First-principles data

r²SCAN+D4 run on Ba2Ga2Al2Se5S3 (space group P1) finished: volume = 27.6 Å³/atom